Calculated properties

Zn5SeS4 (space group I-4m2); r2SCAN+U, scaled to measurement; Mn²⁺ emission energy (r2SCAN+U) 2.16 eV
Cd4TeSe3 (space group Pmm2), (010) surface; the study of adsorption in HSE06+D4 (starting from r2SCAN+rVV10's structures); adsorption energy E<sub>ads</sub> of CO calculated using HSE06 with the D4 dispersion correction -0.37 eV
Nd<sub>2</sub>CoMnO<sub>6</sub> (space group P2<sub>1</sub>/c); r2SCAN+U; mean atomic volume 11.6 Å3/atom
Ge2As2Te5 (space group P-3m1); r2SCAN+rVV10; bulk modulus B<sub>0</sub> 39 GPa
inverse spinel Mn<sub>2</sub>FeO<sub>4</sub> (space group Imma); r2SCAN meta-GGA; crystal elongation from the Wulff construction 1.04; flatness of the equilibrium crystal shape 1.04; mean specific surface energy of the Wulff polyhedron 1.157 J/m^2; formation energy of a 5 nm nanoparticle -1.820 eV per atom; sphericity of the equilibrium crystal shape 0.95
Ag<sub>8</sub>Bi<sub>7</sub>OsF<sub>32</sub> (space group C2/m); r2SCAN0; crystal density 7.23 g/cc
Y<sub>6</sub>Se<sub>3</sub>S<sub>2</sub> (space group R-3m); r2SCAN meta-GGA; bulk modulus B<sub>0</sub> 79 GPa
RuNbO<sub>4</sub> (space group Cmmm); r2SCAN+rVV10; largest atom-resolved magnetic moment 0.57 Bohr magnetons; magnetic polarization J 0.00 T; magnitude of the spin polarization at the Fermi level 0.00 %; min(E<sub>non</sub>-FM) − E<sub>FM</sub> -10 meV per magnetic atom